Computed values

Crystal  Space group  System  Theory  Remark  ΔE_f [eV per atom]
MnPSe₃ (manganese phosphorus triselenide)  R3̄  -  DFT (LDA)  not the ground state; doubtful: it includes the strain energy of another functional's geometry  -0.1
SrPb2MgNb2O9  P-3m1  -  r²SCAN+rVV10  -  -2.7
Ga₅InTe₆  Cm  freestanding sheet, 1 layer thick  optB88-vdW  doubtful: it includes the strain energy of another functional's geometry  -0.3
ordered WSe₁.₅S₀.₅  Cm  -  DFT (LDA)  doubtful: it includes the strain energy of another functional's geometry  -0.7